PBEsol predicts that rhombohedral BeP2Rb4 in R-3m, rhombohedral (remark: doubtful) has a low-frequency dielectric constant of 8.5.
r2SCAN predicts that Na2SrPbCl6 in R3 (+1.12% shear strain between [11-20] and [1-100]) has a low-frequency dielectric constant of 7.9.
r2SCAN predicts that SrCdOTe in P63mc (on the lattice of SrZnOTe) has a low-frequency dielectric constant of 10.1.
PBEsol predicts that rhombohedral N2SiZn in R-3m, rhombohedral has a low-frequency dielectric constant of 42.9.
r2SCAN predicts that SrCaZrPbO6 in R3 (+0.8% uniaxial strain along [1-100]) has a low-frequency dielectric constant of 22.0.
PBEsol+D3(BJ) predicts that monoclinic CuF6GaNa2 in C2/m, monoclinic has a low-frequency dielectric constant of 5.3.
PBEsol predicts that orthorhombic Mg4N2Se in Cmcm, orthorhombic (remark: doubtful) has a low-frequency dielectric constant of 18.4.
PBEsol predicts that monoclinic CdMg2Se4Zn in Cm, monoclinic (biaxial ε∥ = +1.6%, (001) plane) has a low-frequency dielectric constant of 9.0.
AM05 gives orthorhombic BrClNa2 in Cmmm, orthorhombic a low-frequency dielectric constant of 3.9.
PBEsol gives trigonal CsO6SbTe in P312, trigonal a low-frequency dielectric constant of 7.4.
r2SCAN predicts that hexagonal AlAsHNa in P6_3mc, hexagonal (+1% [11-20] uniaxial strain) has a low-frequency dielectric constant of 10.1.
r2SCAN gives InGa4As5 in I-4m2 (on the lattice of InGa4P5) a low-frequency dielectric constant of 12.2.
PBEsol predicts that tetragonal MgP4Si2Zn in I-4, tetragonal (remark: doubtful) has a low-frequency dielectric constant of 12.0.
PBEsol predicts that tetragonal CaPb2SnTe4 in P4/mmm, tetragonal (biaxial ε∥ = -2.4%, (001) plane) (remark: doubtful) has a low-frequency dielectric constant of 101.9.
PBEsol predicts that trigonal C2KPtRb in P3m1, trigonal (remark: doubtful) has a low-frequency dielectric constant of 12.9.
PBEsol predicts that rhombohedral S3SeTl3V in R3m, rhombohedral has a low-frequency dielectric constant of 22.8.
As measured, BaO2 (I4/mmm) has a static permittivity of 10.7 (298 K, at 2 MHz). LDA gives CaC2-type BaO2 a low-frequency dielectric constant of 13.5.
r2SCAN gives ilmenite CdO3Sn a low-frequency dielectric constant of 11.6.
Experiment gives HfO2 (phase not stated) a static permittivity of 25 (gate dielectric). PBEsol gives t-HfO2 (remark: doubtful: two programs disagree under PBEsol) a low-frequency dielectric constant of 81.9.
r2SCAN predicts that BiRhF6 in R-3 has a low-frequency dielectric constant of 9.4.
PBEsol gives Na2TaBiO6 in R3 (-1.6% biaxial strain in the (0001) plane) a low-frequency dielectric constant of 33.7.
PBEsol predicts that rhombohedral Ag2BiCl6K in R-3, rhombohedral has a low-frequency dielectric constant of 10.1.
r2SCAN gives monoclinic Be2Se3TeZn2 in Pm, monoclinic (biaxial ε∥ = -2%, (100) plane) a low-frequency dielectric constant of 8.7.
Experiment gives AgCl (Fm-3m) a static permittivity of 11.15 (298 K). PBEsol gives rocksalt AgCl a low-frequency dielectric constant of 12.4.